First-principles data

At the HSE06 on r²SCAN geometries level, bromine-doped ZnSe (F-43m) with a dopant concentration of 6.9×10²⁰ atoms/cm³ (3.12% of the selenium replaced) (periodic dopants in charge state q = 0, undoped lattice parameters from r2SCAN, w/o SOC) (remark: not checked against measurements; the sampled k-points may miss some valleys) shows an E<sub>F</sub> − E<sub>CBM</sub> of 1.197 eV. According to ωB97M-V//ωB97X-D3(BJ), the formation of Mo(SiF<sub>3</sub>)F<sub>4</sub> from MoF<sub>5</sub> and SiF<sub>2</sub> via gas-phase insertion (remark: this method missed its lab check on transition metals' reaction enthalpies) has a Δ<sub>r</sub>H(298 K) of -182.2 kJ/mol, a Gibbs free energy of the products relative to the reactants at 100 °C and 1 bar of -118.9 kJ/mol, a Gibbs free energy of the products relative to the reactants at 200 °C and 1 bar of -101.5 kJ/mol, a Gibbs free energy of the products relative to the reactants at 300 °C and 1 bar of -84.1 kJ/mol and a Gibbs free energy of the products relative to the reactants at 400 °C and 1 bar of -66.9 kJ/mol. At the LAK on r²SCAN geometries level, an O atom (bonded to 2 In and 1 Zn; 3.15 Å from the defect) at an O vacancy holding one H (charge -1; as H on metal; the missing O was bonded to 1 In, 1 Ga and 1 Zn; nearest metals Ga at 1.8 Å, Zn at 1.9 Å, Zn at 2.5 Å, In at 2.7 Å and Ga at 3.6 Å) in amorphous In-Ga-Zn-O (In:Ga:Zn = 2:1:2) (remark: such values missed their lab check; a learned potential made the glass; it may ionize in a larger cell; metals trap two of the electrons, and in HSE06 such forms are almost never as stable as charge +1) shows a NQCC C_Q for ¹⁷O of 4.69 MHz. At the r²SCAN+rVV10 level, the etch step F2(g) → F (on its neighbour Si) + F (on the site's own Si), with the surface's Si-Si and Si-Si (the named bond) parted, and Si-Cl formed (the first reaction of F2 near the Si-Si back bond of (*Si)2SiCl2; once the site has reacted with 1 Cl2) on Si(111) covered by 1 ML Cl (one per top Si atom) (in-plane supercell area: 1.15 nm2) (remark: an adsorbed atom starts beneath the surface; includes the strain of a crowded layer) shows a zero-point vibrational energy correction to the adsorption energy before reaction of 0.01 eV and a ZPVE correction to ΔE<sub>rxn</sub> (product relative to separated reactants) of 0.07 eV.